Relaxed structures from a DFT study of an NbOI2-type monolayer of NbOCl2; at -2% strain along the metal-oxygen chain axis with the other axis held

They can include metastable forms, forms that only their symmetry keeps from distorting, and reference structures, such as a clean host or a free molecule. Many lattices were held, and may come from another functional.

A free-standing sheet (4 Cl, 2 Nb and 2 O atoms), relaxed in r2SCAN+rVV10:
8
Lattice="3.7883 0 0 0 6.6802 0 0 0 18" pbc="T T F"
Cl 0.049 0.006 7.076
Cl 0.049 3.321 7.336
Nb 0.047 1.462 9.023
O 1.942 5.121 8.963
Nb 0.047 5.218 9.042
O 1.943 1.558 9.102
Cl 0.049 3.359 10.73
Cl 0.049 6.674 10.989

A free-standing sheet (4 Cl, 2 Nb and 2 O atoms), relaxed in r2SCAN+rVV10:
8
Lattice="3.7883 0 0 0 6.6802 0 0 0 18" pbc="T T F"
Cl 0.048 0 7.044
Cl 0.048 3.34 7.302
Nb 0.048 1.462 9
O 1.942 1.568 9
O 1.942 5.112 9
Nb 0.048 5.218 9
Cl 0.048 3.34 10.698
Cl 0.048 0 10.956

A free-standing sheet (4 Cl, 2 Nb and 2 O atoms), relaxed in r2SCAN:
8
Lattice="3.8032 0 0 0 6.7124 0 0 0 18" pbc="T T F"
Cl 0.048 0 7.045
Cl 0.048 3.356 7.31
Nb 0.048 1.467 9
O 1.95 1.554 9
Nb 0.049 5.246 9
O 1.95 5.158 9
Cl 0.048 3.356 10.69
Cl 0.048 0 10.955

A free-standing sheet (4 Cl, 2 Nb and 2 O atoms), relaxed in r2SCAN while held at one point of the path of reversal:
8
Lattice="3.8032 0 0 0 6.7124 0 0 0 18" pbc="T T F"
Cl 0.048 0.002 7.078
Cl 0.049 3.352 7.344
Nb 0.048 1.467 9.031
O 1.95 1.552 9.048
Nb 0.049 5.246 9.035
O 1.95 5.16 9.017
Cl 0.049 3.36 10.722
Cl 0.048 6.711 10.988

A free-standing sheet (4 Cl, 2 Nb and 2 O atoms), relaxed in PBEsol:
8
Lattice="3.791 0 0 0 6.6504 0 0 0 18" pbc="T T F"
Cl 0.049 0.012 7.095
Cl 0.049 3.299 7.348
O 1.944 5.096 8.933
Nb 0.048 1.463 9.022
Nb 0.046 5.189 9.043
O 1.944 1.551 9.134
Cl 0.049 3.351 10.717
Cl 0.048 6.64 10.97

A free-standing sheet (4 Cl, 2 Nb and 2 O atoms), relaxed in PBEsol:
8
Lattice="3.791 0 0 0 6.6504 0 0 0 18" pbc="T T F"
Cl 0.048 0 7.064
Cl 0.048 3.325 7.314
Nb 0.047 1.462 9
O 1.944 1.57 9
O 1.944 5.08 9
Nb 0.049 5.189 9
Cl 0.048 3.325 10.686
Cl 0.048 0 10.936

A free-standing sheet (4 Cl, 2 Nb and 2 O atoms), relaxed in LDA:
8
Lattice="3.7447 0 0 0 6.5904 0 0 0 18" pbc="T T F"
Cl 0.048 0.015 7.105
Cl 0.048 3.257 7.351
O 1.92 5.03 8.874
Nb 0.048 1.452 9.017
Nb 0.048 5.137 9.049
O 1.92 1.562 9.191
Cl 0.048 3.333 10.715
Cl 0.048 6.575 10.961

A free-standing sheet (4 Cl, 2 Nb and 2 O atoms), relaxed in LDA:
8
Lattice="3.7447 0 0 0 6.5904 0 0 0 18" pbc="T T F"
Cl 0.048 0 7.075
Cl 0.048 3.295 7.313
Nb 0.048 1.452 9
O 1.92 1.612 9
O 1.92 4.979 9
Nb 0.047 5.139 9
Cl 0.048 3.295 10.687
Cl 0.048 0 10.925
